At the binary-encounter-Bethe (BEB) theory on Hartree-Fock orbitals with an ωB97M-V threshold level, gaseous Cu(NEtMe) (name: (ethylmethylamido)copper) (remark: not checked against measurements; Hartree-Fock's electronic state may differ from DFT's) shows a maximum total EI cross section of 13.9 Å² and an incident electron energy at maximum ionization cross section of 85 eV. According to binary-encounter-Bethe (BEB) theory on Hartree-Fock orbitals with an ωB97M-V threshold, gaseous GeHEt2 (name: diethylhydridogermanium) (remark: not checked against measurements) has a maximum total EI cross section of 15.2 Å² and an incident electron energy at maximum ionization cross section of 68 eV. According to binary-encounter-Bethe (BEB) theory on Hartree-Fock orbitals with an ωB97M-V threshold, gaseous TiH(NHMe)3 (name: hydridotris(methylamido)titanium) (remark: not checked against measurements; Hartree-Fock's electronic state may differ from DFT's) has a maximum total EI cross section of 20.2 Å² and an incident electron energy at maximum ionization cross section of 75 eV. At the binary-encounter-Bethe (BEB) theory on Hartree-Fock orbitals with an ωB97M-V threshold level, gaseous Si(SH)4 (name: tetrakis(sulfanyl)silane) (remark: not checked against measurements) shows a maximum total EI cross section of 18.3 Å² and an incident electron energy at maximum ionization cross section of 62 eV. According to binary-encounter-Bethe (BEB) theory on Hartree-Fock orbitals with an ωB97M-V threshold, gaseous ZnEt (name: ethylzinc) (remark: not checked against measurements) has a maximum total EI cross section of 9.11 Å² and an incident electron energy at maximum ionization cross section of 70 eV. According to binary-encounter-Bethe (BEB) theory on Hartree-Fock orbitals with an ωB97M-V threshold, gaseous In(iPr)2 (name: diisopropylindium) (remark: not checked against measurements) has a maximum total EI cross section of 21.1 Å² and an incident electron energy at maximum ionization cross section of 72 eV. At the binary-encounter-Bethe (BEB) theory on Hartree-Fock orbitals with an ωB97M-V threshold level, gaseous Co(NMe2) (name: (dimethylamido)cobalt) (remark: not checked against measurements; its ionization threshold is unsure; Hartree-Fock's electronic state may differ from DFT's; a ground state's spin is unsure; spin-contaminated) shows a maximum total EI cross section of 11.4 Å² and an incident electron energy at maximum ionization cross section of 74 eV. At the binary-encounter-Bethe (BEB) theory on Hartree-Fock orbitals with an ωB97M-V threshold level, gaseous PbH2 (name: lead dihydride) (remark: not checked against measurements; too low, as an outer core shell is left out) shows a maximum total EI cross section of 5.87 Å² and an incident electron energy at maximum ionization cross section of 47 eV. At the binary-encounter-Bethe (BEB) theory on Hartree-Fock orbitals with an ωB97M-V threshold level, gaseous TeO2F (name: fluorodioxotellurium) (remark: not checked against measurements) shows a maximum total EI cross section of 6.93 Å² and an incident electron energy at maximum ionization cross section of 96 eV. According to binary-encounter-Bethe (BEB) theory on Hartree-Fock orbitals with an ωB97M-V threshold, gaseous Nb(NMe2)2 (name: bis(dimethylamido)niobium) (remark: not checked against measurements; Hartree-Fock's electronic state may differ from DFT's) has a maximum total EI cross section of 21.4 Å² and an incident electron energy at maximum ionization cross section of 72 eV. According to binary-encounter-Bethe (BEB) theory on Hartree-Fock orbitals with an ωB97M-V threshold, gaseous SbH (name: antimony monohydride) (remark: not checked against measurements) has a maximum total EI cross section of 5.91 Å² and an incident electron energy at maximum ionization cross section of 46 eV. At the binary-encounter-Bethe (BEB) theory on Hartree-Fock orbitals with an ωB97M-V threshold level, gaseous IrH2Cl2 (name: dichlorodihydridoiridium) (remark: not checked against measurements; Hartree-Fock's electronic state may differ from DFT's) shows a maximum total EI cross section of 11.9 Å² and an incident electron energy at maximum ionization cross section of 74 eV. At the binary-encounter-Bethe (BEB) theory on Hartree-Fock orbitals with an ωB97M-V threshold level, gaseous Hf(NMe2)(OMe) (name: (dimethylamido)(methoxo)hafnium) (remark: not checked against measurements; Hartree-Fock's electronic state may differ from DFT's) shows a maximum total EI cross section of 17.3 Å² and an incident electron energy at maximum ionization cross section of 70 eV. At the binary-encounter-Bethe (BEB) theory on Hartree-Fock orbitals with an ωB97M-V threshold level, gaseous AlMeEt (name: ethyl(methyl)aluminium) (remark: not checked against measurements) shows a maximum total EI cross section of 12.4 Å² and an incident electron energy at maximum ionization cross section of 64 eV. According to binary-encounter-Bethe (BEB) theory on Hartree-Fock orbitals with an ωB97M-V threshold, gaseous BHCl2 (name: dichloroborane) (remark: not checked against measurements) has a maximum total EI cross section of 8.21 Å² and an incident electron energy at maximum ionization cross section of 71 eV. At the binary-encounter-Bethe (BEB) theory on Hartree-Fock orbitals with an ωB97M-V threshold level, gaseous W(CO)5(NCMe) (name: (acetonitrile)pentacarbonyltungsten) (remark: not checked against measurements; its ionization threshold is unsure; Hartree-Fock's electronic state may differ from DFT's) shows a maximum total EI cross section of 25.0 Å² and an incident electron energy at maximum ionization cross section of 84 eV. At the binary-encounter-Bethe (BEB) theory on Hartree-Fock orbitals with an ωB97M-V threshold level, gaseous SbCl2(OEt) (name: dichloro(ethoxo)antimony) (remark: not checked against measurements) shows a maximum total EI cross section of 16.3 Å² and an incident electron energy at maximum ionization cross section of 74 eV. At the binary-encounter-Bethe (BEB) theory on Hartree-Fock orbitals with an ωB97M-V threshold level, gaseous AuF (name: gold monofluoride) (remark: not checked against measurements; its ionization threshold is unsure; Hartree-Fock's electronic state may differ from DFT's) shows a maximum total EI cross section of 6.84 Å² and an incident electron energy at maximum ionization cross section of 93 eV. At the binary-encounter-Bethe (BEB) theory on Hartree-Fock orbitals with an ωB97M-V threshold level, gaseous HfClBr3 (name: tribromochlorohafnium) (remark: not checked against measurements; Hartree-Fock's electronic state may differ from DFT's) shows a maximum total EI cross section of 17.5 Å² and an incident electron energy at maximum ionization cross section of 66 eV. According to binary-encounter-Bethe (BEB) theory on Hartree-Fock orbitals with an ωB97M-V threshold, gaseous Sb(vinyl)3 (name: trivinylantimony) (remark: not checked against measurements) has a maximum total EI cross section of 19.1 Å² and an incident electron energy at maximum ionization cross section of 67 eV. According to binary-encounter-Bethe (BEB) theory on Hartree-Fock orbitals with an ωB97M-V threshold, gaseous SnMe3(CH2Ph) (name: (benzyl)trimethyltin) (remark: not checked against measurements) has a maximum total EI cross section of 28.0 Å² and an incident electron energy at maximum ionization cross section of 70 eV. At the binary-encounter-Bethe (BEB) theory on Hartree-Fock orbitals with an ωB97M-V threshold level, gaseous Mo(NtBu)H (name: (tert-butylimido)hydridomolybdenum) (remark: not checked against measurements; Hartree-Fock's electronic state may differ from DFT's) shows a maximum total EI cross section of 17.8 Å² and an incident electron energy at maximum ionization cross section of 74 eV. At the binary-encounter-Bethe (BEB) theory on Hartree-Fock orbitals with an ωB97M-V threshold level, gaseous TaO2 (name: tantalum dioxide) (remark: not checked against measurements; Hartree-Fock's electronic state may differ from DFT's) shows a maximum total EI cross section of 7.26 Å² and an incident electron energy at maximum ionization cross section of 83 eV. At the binary-encounter-Bethe (BEB) theory on Hartree-Fock orbitals with an ωB97M-V threshold level, gaseous CH2ClI (name: chloroiodomethane) (remark: not checked against measurements) shows a maximum total EI cross section of 11.1 Å² and an incident electron energy at maximum ionization cross section of 62 eV.